Calculated properties

Formula & Symmetry & System & Theory & Remark & Result \\
\hline
baddeleyite-type HfO$_{2}$ & - & tantalum-lanthanum pair (TaHf–LaHf), in its lowest form at each charge & r2SCAN & not checked against measurements & relaxation volume in charge state 0 10.3 Å3; formation energy sensitivity to equibiaxial tensile strain in the (001) plane for the defect with charge 0, ∂E$_{form}$/∂ε -195 meV/%; formation energy change per unit tensile strain under [100] uniaxial stress, defect charge 0 -65 meV/% \\
wurtzite AlN & P63mc & S on N's site next to Ti on Al's site, in its lowest form at each charge & HSE06 & the pair may not be bound; not checked against measurements & Ω$_{rel}$ for q = +2 with E$_{F}$ at the valence-band maximum 14.5 Å3; V$_{rel}$ (q = +2, E$_{F}$ = CBM) 28.5 Å3; rate of change of the formation energy with equibiaxial tensile strain in (001), charge +2, Fermi level at the top of the valence band -179 meV/%; formation energy change per unit tensile strain under [100] uniaxial stress, q = +2, E$_{F}$ at the valence band maximum -64 meV/% \\
rock-salt NZr & Fm-3m & vacancy-nickel pair (VZr–NiZr), in the lowest form on its migration path & RPBE & a rival form or path lies close; not checked against measurements & Ω$_{rel}$ -3.6 Å3 \\
diamond (C) & - & germanium-aluminum pair (GeC–AlC), in its lowest form at each charge & r2SCAN & the pair may not be bound & Ω$_{rel}$ for q = -1 with E$_{F}$ at the valence-band maximum 21.2 Å3; V$_{rel}$ (q = -1, E$_{F}$ = CBM) 20.3 Å3; rate of change of the formation energy with equibiaxial tensile strain in (001), charge -1, Fermi level at the top of the valence band -1063 meV/%; strain derivative of the defect formation energy for uniaxial stress along [110] (tensile strain positive), charge state -1, E$_{F}$ at the VBM, minimum over defect orientations -567 meV/%; strain coefficient of the formation energy (tension positive) for uniaxial loading along [110] with free lateral relaxation, most positive over orientations, charge -1, Fermi level at E$_{V}$ -483 meV/% \\
Si-I & - & carbon-gold pair ($\mathrm{C_{i}}$–$\mathrm{Au_{Si}}$), in its lowest form at each charge & HSE06 & the spin is unsure & relaxation volume in charge state 0 7.0 Å3; min. slope of formation energy vs. (001) biaxial tensile strain across orientational variants of the defect, charge 0 -132 meV/%; largest (most positive or least negative) strain derivative of the formation energy among defect orientations, (001) biaxial tension, q = 0 103 meV/%; minimum ∂E$_{form}$/∂ε over orientations, uniaxial tension along [110] with lateral relaxation, charge state 0 -108 meV/%; strain derivative of the defect formation energy for uniaxial stress along [110] (tensile strain positive), charge state 0, maximum over defect orientations 97 meV/% \\
zinc-blende GaAs & F-43m & Ga on As's site next to Si on As's site, in its lowest form at each charge & r2SCAN & - & Ω$_{rel}$ for q = -1 with E$_{F}$ at the valence-band maximum 3.5 Å3; V$_{rel}$ (q = -1, E$_{F}$ = CBM) -14.2 Å3; minimum dE_f/dε over defect orientations for biaxial tensile strain in the (001) plane, q = -1, E$_{F}$ at the VBM -44 meV/%; upper bound over defect orientations of the formation energy change per unit tensile biaxial strain in the (001) plane, charge -1, Fermi level at VBM 34 meV/%; strain derivative of the defect formation energy for uniaxial stress along [110] (tensile strain positive), charge state -1, E$_{F}$ at the VBM, minimum over defect orientations -44 meV/%; strain coefficient of the formation energy (tension positive) for uniaxial loading along [110] with free lateral relaxation, most positive over orientations, charge -1, Fermi level at E$_{V}$ 76 meV/% \\
4H-CSi & - & silicon-magnesium pair (SiC–MgSi), in its lowest form at each charge & r2SCAN & not checked against measurements & Ω$_{rel}$ for q = +3 with E$_{F}$ at the valence-band maximum 11.1 Å3; V$_{rel}$ (q = +3, E$_{F}$ = CBM) 12.2 Å3; rate of change of the formation energy with equibiaxial tensile strain in (001), charge +3, Fermi level at the top of the valence band -359 meV/%; strain derivative of the defect formation energy for uniaxial stress along [100] (tensile strain positive), charge state +3, E$_{F}$ at the VBM, minimum over defect orientations -264 meV/%; strain coefficient of the formation energy (tension positive) for uniaxial loading along [100] with free lateral relaxation, most positive over orientations, charge +3, Fermi level at E$_{V}$ -84 meV/% \\
α-Al2O3 & R-3c & Pt on Al's site, in its lowest form at each charge & HSE06 & not checked against measurements & Ω$_{rel}$ for q = -1 with E$_{F}$ at the valence-band maximum 12.5 Å3; V$_{rel}$ (q = -1, E$_{F}$ = CBM) 4.3 Å3 \\
NW & Pm-3m & interstitial chlorine ($\mathrm{Cl_{i}}$), most stable site, Cl takes a site of N and pushes that atom out, Cl next to 4 W and 8 N, host N displaced off the lattice sites & r2SCAN & rough, from a coarse k-mesh & Ω$_{rel}$ 15.0 Å3 \\
hexagonal GaN & - & hydrogen-sulfur pair ($\mathrm{H_{i}}$–$\mathrm{S_{N}}$), in its lowest form at each charge & HSE06 & not checked against measurements & relaxation volume in charge state 0 16.2 Å3; formation energy sensitivity to equibiaxial tensile strain in the (001) plane for the defect with charge 0, ∂E$_{form}$/∂ε -281 meV/%; minimum ∂E$_{form}$/∂ε over orientations, uniaxial tension along [100] with lateral relaxation, charge state 0 -97 meV/%; strain derivative of the defect formation energy for uniaxial stress along [100] (tensile strain positive), charge state 0, maximum over defect orientations -92 meV/% \\
rutile O$_{2}$Sn & P4$_{2}$/mnm & zinc-niobium pair (ZnSn–NbSn), in its lowest form at each charge & HSE06 & not checked against measurements & relaxation volume in charge state 0 0.4 Å3 \\
C-type O$_{3}$Y$_{2}$ & - & nitrogen-nitrogen pair (NO–NO), in its lowest form at each charge & HSE06 & not checked against measurements & Ω$_{rel}$ for q = +3 with E$_{F}$ at the valence-band maximum 12.7 Å3; V$_{rel}$ (q = +3, E$_{F}$ = CBM) 26.6 Å3 \\
wurtzite OZn & - & zinc-site chromium (CrZn), in its lowest form at each charge & r2SCAN & not checked against measurements & Ω$_{rel}$ for q = +2 with E$_{F}$ at the valence-band maximum 6.1 Å3; V$_{rel}$ (q = +2, E$_{F}$ = CBM) 9.4 Å3; rate of change of the formation energy with equibiaxial tensile strain in (001), charge +2, Fermi level at the top of the valence band -87 meV/%; formation energy change per unit tensile strain under [100] uniaxial stress, q = +2, E$_{F}$ at the valence band maximum -23 meV/% \\
cubic In$_{2}$O$_{3}$ & - & silicon-silicon pair (SiIn–SiIn), in its lowest form at each charge & HSE06 & not checked against measurements & Ω$_{rel}$ for q = +2 with E$_{F}$ at the valence-band maximum -17.6 Å3; V$_{rel}$ (q = +2, E$_{F}$ = CBM) -5.7 Å3; minimum dE_f/dε over defect orientations for biaxial tensile strain in the (001) plane, q = +2, E$_{F}$ at the VBM 80 meV/%; upper bound over defect orientations of the formation energy change per unit tensile biaxial strain in the (001) plane, charge +2, Fermi level at VBM 292 meV/%; strain derivative of the defect formation energy for uniaxial stress along [110] (tensile strain positive), charge state +2, E$_{F}$ at the VBM, minimum over defect orientations -31 meV/%; strain coefficient of the formation energy (tension positive) for uniaxial loading along [110] with free lateral relaxation, most positive over orientations, charge +2, Fermi level at E$_{V}$ 125 meV/% \\
monoclinic ZrO2 & P21/c & C on O's site next to Ge on Zr's site, in its lowest form at each charge & HSE06 & not checked against measurements & Ω$_{rel}$ for q = +4 with E$_{F}$ at the valence-band maximum 8.0 Å3; V$_{rel}$ (q = +4, E$_{F}$ = CBM) 5.7 Å3; rate of change of the formation energy with equibiaxial tensile strain in (001), charge +4, Fermi level at the top of the valence band -28 meV/%; formation energy change per unit tensile strain under [100] uniaxial stress, q = +4, E$_{F}$ at the valence band maximum 20 meV/% \\
Cu & Fm-3m & Br trapped at a vacancy, Br next to 12 Cu & r2SCAN & rough, from a coarse k-mesh & Ω$_{rel}$ 12.6 Å3 \\